Compound	System	Theory	Remark	Bader charge of the attacked Zr [e]	Bader charge of the leaving O [e]	Bader charge of the molecule's N [e]	Bader charge of the transferred H [e]
ZrO2 in the amorphous state	reaction Zr-O + NH3 → Zr-NH2 + H-O of one molecule with one Zr-O bond, at one 2.05 Å bond picked as typical, with the attacked Zr bonded to 7 O, and the leaving O to 3 Zr at angles of 98° and 140° to the bond, with the molecule beside it, before it reacts	r2SCAN+rVV10	a learned potential made the glass; other bonds change too	2.65	-1.36	-1.35	0.47